Simulation summary

Calculations on the (11-20) facet of Pb4SnSe4Te [R-3m, No. 166] (d_slab = 4.3 Å) with DFT-r2SCAN yield an EA of 3.3 eV.
With PBEsol+D3(BJ), we obtain for a Bi-on-Te substitution (site 2 of 2) in InGa2TeSe2 [P3m1, No. 156] (1 of 8 replaced) (remark: doubtful: it includes the strain energy of another functional's geometry) a substitution energy E_sub of 1.3 eV.
Calculations on Sc2SbBi [P63/mmc] with optB86b-vdW (remark: doubtful: it includes the strain energy of another functional's geometry) yield an E_form of -0.9 eV per atom.
Calculations on the (010) facet of Mn6Co5Ge [Cmmm, No. 65] (d_slab = 6.0 Å) with PET-OMat-S (machine-learned potential) yield a surface formation energy of 2.4 J/m².
Calculations on Pt5Ni [Pm, No. 6] with DFT-HSE06 (remark: doubtful) yield a volume of 15 Å^3/atom.
With DFT-HSE06, we obtain for an In-on-Mn substitution in MnAl6 [Cmcm, No. 63] (1 of 4 replaced) a density of states within about 0.4 eV of the Fermi energy of 0.314 states/eV per atom.
Calculations on a neutral N vacancy defect (site 1 of 2) in Zr5C2N3 [I4/mmm, No. 139] (50 atoms per supercell, pure elements as reference) with BEEF-vdW (remark: doubtful: it includes the strain energy of another functional's geometry) yield a defect formation enthalpy ΔHf of 3.1 eV.
With HSE03, we obtain for BaAgCuAs2 [P4/nmm, No. 129] a calculated VBM–CBM gap of 0.0 eV.
With SevenNet-0 (machine-learned potential), we obtain for Ir2RhSn4 [P1, No. 1] a volume of 20 Å^3/atom.
Calculations on a neutral Al vacancy defect (site 2 of 2) in montebrasite (LiHAlPO5) (36 atoms per supercell, pure elements as reference) with DFT-r2SCAN yield a defect formation enthalpy ΔHf of 14.1 eV.
With BEEF-vdW, we obtain for the (110) facet of W5Ir4Ni [P4/mmm, No. 123] (d_slab = 7.7 Å) (remark: doubtful: it includes the strain energy of another functional's geometry) a surface formation energy of 3.4 J/m².
With DFT-PBEsol, we obtain for an Au-on-Mg substitution in Rb3MgH5 [I4/mcm, No. 140] (1 of 4 replaced) a substitution energy E_sub of 0.8 eV.
With rev-vdW-DF2, we obtain for the (100) facet of Zr4PtGa [I422, No. 97] (d_slab = 13.3 Å) (remark: doubtful: it includes the strain energy of another functional's geometry) a surface formation energy of 2.1 J/m².
With DFT-r2SCAN, we obtain for an O-on-N substitution in SrIrBN [P4/nmm, No. 129] (1 of 8 replaced) a unit-cell edge length a of 3.783 angstrom, a lattice parameter c of 7.991 angstrom, an average distance from the dopant atom to the nearest neighboring atom of 1.419 angstrom and a volume change per atom of -0.287 %.
Calculations on the (110) surface of Fe2Al [I4/mmm] (10.1 Å film) with MEAM (force field) yield a surface formation energy of 1.8 J/m².
Calculations on a Pt-on-Pd substitution (site 1 of 3) in Pd4NiCuSn2 [Pmmm, No. 47] (x_Pt = 25%) with DFT (LDA) yield a density of states within about 0.4 eV of the Fermi energy of 0.404 states/eV per atom.